Calculated properties

Task: estimate the r2SCAN with independent particles and HSE06's gap result for Be$_{2}$GeSiN$_{4}$ (I-4, No. 82).
Answer: Abbe value 47.9, polarization anisotropy of the absorption onset 0.14 eV, high-frequency dielectric constant ε$_{∞}$ in the independent-particle approximation 4.42, maximum theoretical power conversion efficiency (PCE) of a solar absorber layer 500 nm thick 0.0 % and linear absorption coefficient at a wavelength of 589 nm 0.00 per μm

Task: estimate the r2SCAN+rVV10 result for Ga6W8Mo3Te5Se6S17 (P3).
Answer: magnetization M 0.00 Bohr magnetons per atom

Q: What does r²SCAN give for MgSiF$_{6}$ (R-3, No. 148) (temperature: 300)?
A: The phonon thermal conductivity κ$_{ph}$ in the direction where it is highest, from the Boltzmann equation with r2SCAN at 300 K is 9.49 W/m-K, the isotopically pure average lattice thermal conductivity at 300 K (r2SCAN, BTE) is 7.66 W/m-K, the proportion of heat-carrying phonon scattering due to four-phonon interactions in an r2SCAN BTE calculation at 300 K is 27.9 %, the phonon mean free path at which the normalized cumulative κ$_{L}$ reaches 0.5 (BTE with r2SCAN, T = 300 K) is 29.0 nm, the κ$_{L}$ along a at 300 K (BTE, r2SCAN) is 6.66 W/m-K and the b-axis κ$_{l}$ at T = 300 K obtained by solving the BTE with the r²SCAN functional is 6.66 W/m-K.

Q: What does r2SCAN+rVV10 give for OsTi$_{6}$Te$_{2}$ (P-62m, No. 189)?
A: The mean atomic volume is 17.8 Å³ per atom.